PBEsol gives w-ZnO ((0001) film, +3% biaxial strain, homogeneous polarization switching via the h-BN-like structure) a spontaneous polarization (half the charge switched along c) of 73.2 μC/cm². ωB97M-V with measured sublimation enthalpies and rev-vdW-DF2's formation energy of the solid predicts that the reaction Mo((CH3)3CN)2(N(CH3)2)2(g) + 4 SiH3Cl(g) → MoSi2(s) + 2 CH3C(CH2)CH3(g) + 2 CH3NCH2(g) + 2 SiCl2(g) + 8 H2(g) + N2(g) (remark: this method missed its lab check) has a reaction enthalpy at 298 K of 2.71 eV.